First-principles data

According to DFT (r2SCAN), a Si dangling bond (three O back bonds) near the SiO2/Si(001) interface (model 2) (2.6 Å into the amorphous SiO2 from interface 1, total charge 0, reaction: Si• + HF → Si-F + H) (remark: one path at one site in one model; the released atom ends up bonded, not free; the reactants have a lower arrangement; not checked against measurements) has an activation energy of the forward reaction of 0.25 eV.
According to hybrid DFT (HSE06), a silicon dangling bond back-bonded to three carbon atoms near the interface of SiO2 on the polar basal faces of 4H-SiC (model #3) (0.6 Å into the 4H-SiC from interface 1, the Si face, (0001), of 4H-SiC against SiO2, total charge +1, reaction: Si-H + H in a bond of the channel → bare Si + H2) (remark: one path at one site in one model; this method missed its lab check) has an activation energy of the forward reaction of 1.10 eV, an activation energy of the reverse reaction of 1.06 eV and an E_FS − E_IS of 0.05 eV.